DFT results

formula & space group & system & method & remark & result \\
\hline
GST124 & R3m, rhombohedral & free holes & r2SCAN+SOC & The undoped crystal's own electrons and holes change the coefficient by 10 μV/K or more up to 10¹⁹ per cm³ at 300 K, up to 10²⁰ at 600 K and up to 10²⁰ at 900 K, and the second set's often at heavier doping and lower temperature too. Those values hang on the overlap, and on giving electrons and holes the same relaxation time. r2SCAN can close a real gap. HSE06 gives these bands no gap & Seebeck coefficient at 600 K (doping 1e+18 per cm³) 26 μV/K; Seebeck coefficient at 600 K (doping 1e+19 per cm³) 37 μV/K; Seebeck coefficient at 600 K (doping 1e+20 per cm³) 87 μV/K; Seebeck coefficient at 600 K (doping 1e+21 per cm³) 39 μV/K \\
Zr(AsO4)F & C2/m & - & r²SCAN & - & static dielectric constant 12.5 \\